Simulation summary

crystal  space group  system  method  result
barite-type TlO4Cl (100)  -  9.3 Å thin film  HSE06  ionization potential 8.30 eV
Cu2NiAsS4  I-42m  (100) surface, 13.0 Å film  HSE06  calculated band gap 0.00 eV